First-principles data

When ordered Cd₀.₄Hg₀.₆Te [I4̄m2, #119] is calculated with Stillinger-Weber (force field), the lowest optical phonon frequency at Γ (imaginary shown as negative) is 31.96 1/cm. We ran r2SCAN-L on ordered Hg₀.₂₅Zn₀.₅Cd₀.₂₅Te [Pm, #6] (remark: doubtful: it includes the strain energy of another functional's geometry) and found that its formation enthalpy is -0.4 eV/atom.